Compound	Space group	Functional	Result
AcKNb2O6	P4/mmm	r2SCAN	intrinsic (phonon-limited) resistivity along the easy transport direction at 300 K 22.63 uOhm cm; resistivity anisotropy ρ_max/ρ_min 1.07; phonon-limited resistivity at 77 K from the Ziman formula (r2SCAN) 2.30 uOhm cm; phonon-limited temperature coefficient of resistivity α (r2SCAN, 300 K) 0.435 % per K; r2SCAN Drude scattering time τ at 300 K 11.5 fs; ħω_p (r²SCAN) 4.29 eV
HfNaTe3Zr	R3m	PBEsol	intrinsic (phonon-limited) resistivity along the easy transport direction at 300 K 54.12 uOhm cm; resistivity anisotropy ρ_max/ρ_min 47.71; phonon-limited electrical resistivity at 77 K from the Ziman formula 15.59 uOhm cm; temperature coefficient of resistivity (TCR) due to electron-phonon scattering at 300 K 0.35 % per K; Drude relaxation time at 300 K 11.2 fs; PBEsol plasma energy 2.33 eV
h-AsRuZr	-	PBEsol	intrinsic (phonon-limited) resistivity along the easy transport direction at 300 K 72.25 uOhm cm; resistivity anisotropy ρ_max/ρ_min 5.01; phonon-limited electrical resistivity at 77 K from the Ziman formula 27.38 uOhm cm; temperature coefficient of resistivity (TCR) due to electron-phonon scattering at 300 K 0.355 % per K; Drude relaxation time at 300 K 3.7 fs; PBEsol plasma energy 2.91 eV
HfSiV	P4/nmm	PBEsol	intrinsic (phonon-limited) resistivity along the easy transport direction at 300 K 14.30 uOhm cm; resistivity anisotropy ρ_max/ρ_min 2.13; phonon-limited electrical resistivity at 77 K from the Ziman formula 1.81 uOhm cm; temperature coefficient of resistivity (TCR) due to electron-phonon scattering at 300 K 0.40 % per K; Drude relaxation time at 300 K 20.0 fs; PBEsol plasma energy 3.75 eV
CoTe2	P-3m1	r2SCAN	intrinsic (phonon-limited) resistivity along the easy transport direction at 300 K 21.40 uOhm cm; resistivity anisotropy ρ_max/ρ_min 2.42; phonon-limited resistivity at 77 K from the Ziman formula (r2SCAN) 4.87 uOhm cm; phonon-limited temperature coefficient of resistivity α (r2SCAN, 300 K) 0.35 % per K; r2SCAN Drude scattering time τ at 300 K 9.4 fs; ħω_p (r²SCAN) 4.43 eV
HfSeSi	P4/nmm	PBEsol	intrinsic (phonon-limited) resistivity along the easy transport direction at 300 K 13.78 uOhm cm; resistivity anisotropy ρ_max/ρ_min 3.31; phonon-limited electrical resistivity at 77 K from the Ziman formula 2.17 uOhm cm; temperature coefficient of resistivity (TCR) due to electron-phonon scattering at 300 K 0.39 % per K; Drude relaxation time at 300 K 31.6 fs; PBEsol plasma energy 2.94 eV
D019 Fe3Sn	P6_3/mmc	PBEsol	intrinsic (phonon-limited) resistivity along the easy transport direction at 300 K 13.21 uOhm cm; average transport spin polarization P (phonon scattering only) 55 %; unsigned mean current spin polarisation with phonon scattering alone 55 %; highest spin polarisation of the phonon-limited conductivity along any direction 56 %
As2BaPd2	P4/mmm	r2SCAN	intrinsic (phonon-limited) resistivity along the easy transport direction at 300 K 23.04 uOhm cm; resistivity anisotropy ρ_max/ρ_min 2.25; phonon-limited resistivity at 77 K from the Ziman formula (r2SCAN) 5.73 uOhm cm; phonon-limited temperature coefficient of resistivity α (r2SCAN, 300 K) 0.347 % per K; r2SCAN Drude scattering time τ at 300 K 9.6 fs; ħω_p (r²SCAN) 4.24 eV
CdScZr	I4mm	PBEsol	intrinsic (phonon-limited) resistivity along the easy transport direction at 300 K 35.46 uOhm cm; resistivity anisotropy ρ_max/ρ_min 1.43; phonon-limited electrical resistivity at 77 K from the Ziman formula 6.53 uOhm cm; temperature coefficient of resistivity (TCR) due to electron-phonon scattering at 300 K 0.36 % per K; Drude relaxation time at 300 K 13.0 fs; PBEsol plasma energy 3.09 eV
Ge2Ir2La	I4/mmm	PBEsol	intrinsic (phonon-limited) resistivity along the easy transport direction at 300 K 10.90 uOhm cm; resistivity anisotropy ρ_max/ρ_min 3.35; electrical resistivity of a square nanowire 8 nm wide at 300 K 18.1 uOhm cm
CrB-type BV	Cmcm	PBEsol	intrinsic (phonon-limited) resistivity along the easy transport direction at 300 K 7.99 uOhm cm; resistivity anisotropy ρ_max/ρ_min 1.52; phonon-limited electrical resistivity at 77 K from the Ziman formula 0.32 uOhm cm; temperature coefficient of resistivity (TCR) due to electron-phonon scattering at 300 K 0.50 % per K; Drude relaxation time at 300 K 30.6 fs; PBEsol plasma energy 4.20 eV
Au2Sc	I4/mmm	PBEsol	intrinsic (phonon-limited) resistivity along the easy transport direction at 300 K 9.21 uOhm cm; resistivity anisotropy ρ_max/ρ_min 1.19; phonon-limited electrical resistivity at 77 K from the Ziman formula 1.80 uOhm cm; temperature coefficient of resistivity (TCR) due to electron-phonon scattering at 300 K 0.35 % per K; Drude relaxation time at 300 K 24.2 fs; PBEsol plasma energy 4.56 eV
CsScPd5Te2	P4/mmm	r2SCAN	intrinsic (phonon-limited) resistivity along the easy transport direction at 300 K 40.99 uOhm cm; resistivity anisotropy ρ_max/ρ_min 39.12; phonon-limited resistivity at 77 K from the Ziman formula (r2SCAN) 11.67 uOhm cm; phonon-limited temperature coefficient of resistivity α (r2SCAN, 300 K) 0.349 % per K; r2SCAN Drude scattering time τ at 300 K 10.2 fs; ħω_p (r²SCAN) 2.81 eV
BeGaZr	P-6m2	PBEsol	intrinsic (phonon-limited) resistivity along the easy transport direction at 300 K 17.90 uOhm cm; resistivity anisotropy ρ_max/ρ_min 1.48; phonon-limited electrical resistivity at 77 K from the Ziman formula 3.20 uOhm cm; temperature coefficient of resistivity (TCR) due to electron-phonon scattering at 300 K 0.382 % per K; Drude relaxation time at 300 K 11.2 fs; PBEsol plasma energy 4.38 eV
sudburyite (PdSb)	-	PBEsol	intrinsic (phonon-limited) resistivity along the easy transport direction at 300 K 13.70 uOhm cm; resistivity anisotropy ρ_max/ρ_min 1.15; phonon-limited electrical resistivity at 77 K from the Ziman formula 3.03 uOhm cm; temperature coefficient of resistivity (TCR) due to electron-phonon scattering at 300 K 0.34 % per K; Drude relaxation time at 300 K 7.5 fs; PBEsol plasma energy 6.77 eV
Li2PdSb	F-43m	r2SCAN	intrinsic (phonon-limited) resistivity along the easy transport direction at 300 K 14.22 uOhm cm; resistivity anisotropy ρ_max/ρ_min 1.00; phonon-limited resistivity at 77 K from the Ziman formula (r2SCAN) 2.61 uOhm cm; phonon-limited temperature coefficient of resistivity α (r2SCAN, 300 K) 0.359 % per K; r2SCAN Drude scattering time τ at 300 K 9.5 fs; ħω_p (r²SCAN) 6.02 eV
ThAuSn	Imm2	PBEsol	intrinsic (phonon-limited) resistivity along the easy transport direction at 300 K 74.14 uOhm cm; resistivity anisotropy ρ_max/ρ_min 1.74; phonon-limited electrical resistivity at 77 K from the Ziman formula 22.74 uOhm cm; temperature coefficient of resistivity (TCR) due to electron-phonon scattering at 300 K 0.34 % per K; Drude relaxation time at 300 K 18.1 fs; PBEsol plasma energy 1.63 eV
Be2Pt3Sr	P6/mmm	r2SCAN	intrinsic (phonon-limited) resistivity along the easy transport direction at 300 K 4.16 uOhm cm; resistivity anisotropy ρ_max/ρ_min 4.29; phonon-limited resistivity at 77 K from the Ziman formula (r2SCAN) 1.44 uOhm cm; phonon-limited temperature coefficient of resistivity α (r2SCAN, 300 K) 0.38 % per K; r2SCAN Drude scattering time τ at 300 K 16.3 fs; ħω_p (r²SCAN) 5.94 eV
LaRuRhSi2	I-4m2	PBEsol	intrinsic (phonon-limited) resistivity along the easy transport direction at 300 K 10.72 uOhm cm; resistivity anisotropy ρ_max/ρ_min 3.06; phonon-limited electrical resistivity at 77 K from the Ziman formula 2.74 uOhm cm; temperature coefficient of resistivity (TCR) due to electron-phonon scattering at 300 K 0.38 % per K; Drude relaxation time at 300 K 13.4 fs; PBEsol plasma energy 4.33 eV
NaIrH3	Pm-3m	PBEsol	intrinsic (phonon-limited) resistivity along the easy transport direction at 300 K 1.34 uOhm cm; resistivity anisotropy ρ_max/ρ_min 1.00; phonon-limited electrical resistivity at 77 K from the Ziman formula 0.10 uOhm cm; temperature coefficient of resistivity (TCR) due to electron-phonon scattering at 300 K 0.67 % per K; Drude relaxation time at 300 K 80.5 fs; PBEsol plasma energy 6.74 eV
InPPd5	P4/mmm	r2SCAN	intrinsic (phonon-limited) resistivity along the easy transport direction at 300 K 9.47 uOhm cm; resistivity anisotropy ρ_max/ρ_min 1.59; phonon-limited resistivity at 77 K from the Ziman formula (r2SCAN) 2.14 uOhm cm; phonon-limited temperature coefficient of resistivity α (r2SCAN, 300 K) 0.362 % per K; r2SCAN Drude scattering time τ at 300 K 33.2 fs; ħω_p (r²SCAN) 3.42 eV
Ni3InPbS2	R-3m	PBEsol	intrinsic (phonon-limited) resistivity along the easy transport direction at 300 K 64.64 uOhm cm; resistivity anisotropy ρ_max/ρ_min 1.37; phonon-limited electrical resistivity at 77 K from the Ziman formula 12.63 uOhm cm; temperature coefficient of resistivity (TCR) due to electron-phonon scattering at 300 K 0.36 % per K; Drude relaxation time at 300 K 7.0 fs; PBEsol plasma energy 3.13 eV
Cd2LaPt	Cmcm	PBEsol	intrinsic (phonon-limited) resistivity along the easy transport direction at 300 K 17.60 uOhm cm; resistivity anisotropy ρ_max/ρ_min 3.04; phonon-limited electrical resistivity at 77 K from the Ziman formula 5.92 uOhm cm; temperature coefficient of resistivity (TCR) due to electron-phonon scattering at 300 K 0.34 % per K; Drude relaxation time at 300 K 14.5 fs; PBEsol plasma energy 3.45 eV
Ba2Cd2I	P6_3/mmc	PBEsol	intrinsic (phonon-limited) resistivity along the easy transport direction at 300 K 35.40 uOhm cm; resistivity anisotropy ρ_max/ρ_min 37.11; phonon-limited electrical resistivity at 77 K from the Ziman formula 11.85 uOhm cm; temperature coefficient of resistivity (TCR) due to electron-phonon scattering at 300 K 0.34 % per K; Drude relaxation time at 300 K 13.2 fs; PBEsol plasma energy 2.66 eV